1. rhombohedral InAlN2 [R-3m], +3.6% (0001) biaxial strain, out-of-plane dimension fixed: PET-OMAD-S+D3(BJ) (machine-learned potential) strain energy 42.76 meV per atom, average of the two in-plane principal stresses (tension taken as positive) 16.88 GPa
2. PbO2 [I4/m], -4.5% uniaxial strain along [110]: DFT (r2SCAN) strain energy 4.016 meV per atom, tension-positive uniaxial stress -1.545 GPa
3. trigonal SiP [P-3m1], -2% biaxial strain parallel to (0001): optB88-vdW strain energy 10.02 meV per atom, average of the two in-plane principal stresses (tension taken as positive) -3.866 GPa
4. SiO2 [I-42d], +2% uniaxial strain along [110]: non-SCC DFTB (tight binding) strain energy 0.859 meV per atom, tension-positive uniaxial stress 0.985 GPa
5. CsLiCu2Br4 [I222], +1% uniaxial strain along [100], other dimensions held: vdW-DF3-opt1 strain energy -0.040 meV per atom, tension-positive uniaxial stress 0.237 GPa
6. OII-HfO2, +2.4% biaxial strain parallel to (001): r2SCAN+SOC strain energy 14.75 meV per atom, average of the two in-plane principal stresses (tension taken as positive) 9.448 GPa
7. tetragonal RbKLi2Se2 [P4mm], +3% (110) biaxial strain, out-of-plane dimension fixed: PBEsol+D3(BJ) strain energy 8.943 meV per atom, average of the two in-plane principal stresses (tension taken as positive) 1.875 GPa
8. rhombohedral Bi3InS6 [R3m], +1.5% biaxial strain parallel to (0001): r2SCAN+D3(BJ) strain energy 3.856 meV per atom, average of the two in-plane principal stresses (tension taken as positive) 1.617 GPa
9. α-cristobalite GeO2 [P41212], +1% biaxial strain in the (110) plane: BLYP strain energy 0.184 meV per atom, average of the two in-plane principal stresses (tension taken as positive) 0.407 GPa
10. tetragonal SiC [P42/mnm], under uniaxial strain of -3% in the [100] direction: GFN1-xTB (tight binding) strain energy 10.08 meV per atom, tension-positive uniaxial stress -8.992 GPa
11. rhombohedral Mg2Pb2SnS5 [R3m], under uniaxial strain of -1.2% in the [0001] direction: DFT (r2SCAN) strain energy 0.811 meV per atom, tension-positive uniaxial stress -0.953 GPa
12. ZnN6 [P21/c], +0.5% biaxial strain in the (100) plane: rVV10 strain energy 0.083 meV per atom, average of the two in-plane principal stresses (tension taken as positive) 0.178 GPa
13. orthorhombic RuB2, +1.5% shear deformation between [001] and [100]: PET-OMat-S (machine-learned potential) strain energy 0.815 meV per atom, shear stress τ 1.820 GPa
14. cubic Be5Pt [F-43m], -3.6% biaxial strain parallel to (001): MS2 strain energy 35.97 meV per atom, average of the two in-plane principal stresses (tension taken as positive) -19.02 GPa
15. cubic YRhTe [F-43m], -0.8% biaxial strain parallel to (111): TM strain energy 1.694 meV per atom, average of the two in-plane principal stresses (tension taken as positive) -1.466 GPa
16. ZrMnCoGe [F-43m], -1.5% biaxial strain in the (001) plane: SevenNet-0 (machine-learned potential) strain energy -0.639 meV per atom, average of the two in-plane principal stresses (tension taken as positive) 0.585 GPa
17. NiAs-type MgSe [P63/mmc], +3% biaxial strain in the (0001) plane, other dimensions held: DFT (PBEsol) strain energy 15.21 meV per atom, average of the two in-plane principal stresses (tension taken as positive) 4.232 GPa
18. SrCa3S4 [P4/mmm], +1.5% uniaxial strain along [110], other dimensions held: DFT (r2SCAN) strain energy 2.113 meV per atom, tension-positive uniaxial stress 1.789 GPa
19. tetragonal Ba3Sc2Cu2O5S2 [I4/mmm], under uniaxial strain of -1.5% in the [001] direction: DFT (PBEsol) strain energy 0.855 meV per atom, tension-positive uniaxial stress -1.129 GPa
20. ZnO [P63mc], +1% biaxial strain in the (11-20) plane, other dimensions held: DFT (PBEsol) strain energy 2.300 meV per atom, average of the two in-plane principal stresses (tension taken as positive) 3.070 GPa
21. monoclinic In2GaAlP4 [Pm], under uniaxial strain of -2% in the [010] direction: PET-OMAD-S (machine-learned potential) strain energy 2.696 meV per atom, tension-positive uniaxial stress -1.894 GPa
22. tetragonal RuNiAgAl2 [I4mm], +2.25% biaxial strain parallel to (001): PET-OMat-S (machine-learned potential) strain energy 9.138 meV per atom, average of the two in-plane principal stresses (tension taken as positive) 4.565 GPa
23. rock-salt CaO [Fm-3m], +1.6% uniaxial strain along [110]: DFT (PBEsol) strain energy 1.904 meV per atom, tension-positive uniaxial stress 2.980 GPa
24. orthorhombic Ca2CuO3 [Immm], +1.5% axial strain along [001] at fixed cross-section: PET-MAD-S 1.6 (machine-learned potential) strain energy 2.191 meV per atom, tension-positive uniaxial stress 3.671 GPa
25. Pt2SSe [P-4m2], -3% uniaxial strain along [110], other dimensions held: DFT (PBEsol) strain energy 8.333 meV per atom, tension-positive uniaxial stress -4.121 GPa
26. trigonal AlSCl [P3m1], under uniaxial strain of +0.5% in the [1-100] direction: rVV10 strain energy 0.145 meV per atom, tension-positive uniaxial stress 0.393 GPa
27. rhombohedral CdIn2SnO6 [R3], under uniaxial strain of +1.5% in the [1-100] direction: DFT (PBEsol) strain energy 1.477 meV per atom, tension-positive uniaxial stress 2.459 GPa
28. HfSn4S6Se4 [P3m1], +1.5% biaxial strain in the (0001) plane: r2SCAN+D3(BJ)-ATM strain energy 4.976 meV per atom, average of the two in-plane principal stresses (tension taken as positive) 2.136 GPa
29. rhombohedral Cd2Hg2ZnSe5 [R3m], +2.4% biaxial strain parallel to (10-10): PET-OMat-S (machine-learned potential) strain energy 7.208 meV per atom, average of the two in-plane principal stresses (tension taken as positive) 1.631 GPa
30. monoclinic WO3 [P21/c], +1.2% shear deformation between [001] and [010]: PET-OMat-S (machine-learned potential) (remark: doubtful) strain energy 0.741 meV per atom, shear stress τ 0.863 GPa
31. Sc3ZrCu2 [P4/mmm], +2.4% biaxial strain in the (001) plane: PET-OMat-S (machine-learned potential) strain energy 6.506 meV per atom, average of the two in-plane principal stresses (tension taken as positive) 2.232 GPa
32. orthorhombic Ca3ZnO4 [Cmmm], under uniaxial strain of -2.4% in the [001] direction: r2SCAN+D3(BJ)-ATM strain energy 3.778 meV per atom, tension-positive uniaxial stress -4.109 GPa